First-principles data

Crystal; Space group; Case; Functional; Remark; Defect formation enthalpy ΔH_f [eV]
ordered Hf0.5Ti0.5SiO4; P3; neutral Vac_Si defect (site 2 of 2), 36-site supercell, all Δμ = 0 relative to the elemental phases; SevenNet-0 (machine-learned potential); -; 13.77
YIn3Te4; R-3m; neutral In vacancy (site 1 of 2), 32-atom cell, from the pure elements; LDA; doubtful: it includes the strain energy of another functional's geometry; 1.29
Al3 Au1 Rh2 Zr3; P-62m; neutral Au_Zr defect, 27-site supercell, all Δμ = 0 relative to the elemental phases; r2SCAN+SOC; doubtful: it includes the strain energy of another functional's geometry; 1.81
Ir1 La1 Zn1; Pnma; neutral La_Ir defect, 24-site supercell, all Δμ = 0 relative to the elemental phases; SevenNet-l3i5 (machine-learned potential); -; 2.55
Mo1 Ta1 W2; Imm2; neutral Vac_Ta defect, 36-site supercell, all Δμ = 0 relative to the elemental phases; r²SCAN; -; 4.96
Rh1 Y6 Zn1; C2/m; neutral Vac_Rh defect, 32-site supercell, all Δμ = 0 relative to the elemental phases; r²SCAN; -; 2.25
Ga4PAs2Sb; Amm2; neutral P vacancy, 32-atom cell, from the pure elements; r2SCAN-L; doubtful: it includes the strain energy of another functional's geometry; 3.44
Cl2 O1 Pd2; I41/amd; neutral Vac_Pd defect, 30-site supercell, all Δμ = 0 relative to the elemental phases; r²SCAN; -; 2.14
La2 Ni1; C2/m; neutral Vac_Ni defect, La-rich limit, 30-atom supercell; r²SCAN; doubtful: it includes the strain energy of another functional's geometry; 0.16
Al1 As1 Ga2 Sb2; Pm; neutral Vac_Ga defect (site 4 of 4), 24-site supercell, all Δμ = 0 relative to the elemental phases; r²SCAN; doubtful; 2.64
ordered Cd0.75Zn0.25Te; Pmc21; neutral Vac_Te defect (site 1 of 4), 32-site supercell, all Δμ = 0 relative to the elemental phases; GGA-PBEsol; -; 2.46
ordered TiPdIn0.5Ga0.5; P-6m2; neutral Ga_In defect, 36-site supercell, all Δμ = 0 relative to the elemental phases; r2SCAN+SOC; -; -0.68
RaCo2F6; P-31m; neutral Co vacancy, 27-atom cell, from the pure elements; r²SCAN; doubtful: it includes the strain energy of another functional's geometry; -0.13
Bi1 Cu1 Pd14; Amm2; neutral Vac_Pd defect (site 5 of 7), 32-site supercell, all Δμ = 0 relative to the elemental phases; PET-OMat-S (machine-learned potential); -; 1.26
Mn1 Nb2 Ta2; I4/mmm; neutral Vac_Nb defect, 25-site supercell, all Δμ = 0 relative to the elemental phases; GGA-PBEsol; -; 2.92
Nb1 Ta4 W11; P-4m2; neutral Vac_W defect (site 3 of 7), 32-site supercell, all Δμ = 0 relative to the elemental phases; SG4; doubtful: it includes the strain energy of another functional's geometry; 5.15
Na3Mg2BiO6; C2/m; neutral Bi-on-Mg antisite, 36-atom cell, from the pure elements; HSE; doubtful: it includes the strain energy of another functional's geometry; 5.96
Rh5 Sr2 Zn5; Pmmm; neutral Vac_Rh defect (next to 3 Rh and 5 Zn), 24-site supercell, all Δμ = 0 relative to the elemental phases; GGA-PBEsol; -; 1.35
Zr3Mo3N4; R32; neutral N vacancy (site 2 of 2), 40-atom cell, from the pure elements; optB88-vdW; doubtful: it includes the strain energy of another functional's geometry; 2.85
TaWS2Se2; R3m; neutral W vacancy, 24-atom cell, from the pure elements; MACE-MPA-0 (machine-learned potential); doubtful: it includes the strain energy of another functional's geometry; 3.34
ordered CdS0.25Se0.625Te0.125; Cm; neutral Vac_Se defect (site 5 of 5), 32-site supercell, all Δμ = 0 relative to the elemental phases; HSE; -; 2.93
Cd1 Pb1 S2; P1; neutral Vac_S defect (site 6 of 6), 24-site supercell, all Δμ = 0 relative to the elemental phases; HSE; doubtful: it includes the strain energy of another functional's geometry; 2.21
ordered Sr0.5Ca0.5Y2S4; R3m; neutral Vac_S defect (next to 1 Ca, 1 Sr and 2 Y), 28-site supercell, all Δμ = 0 relative to the elemental phases; MACE-MPA-0 (machine-learned potential); -; 4.09
MgZn2O3; Pm; neutral Mg vacancy (site 2 of 2), 24-atom cell, from the pure elements; GGA-PBEsol; -; 8.02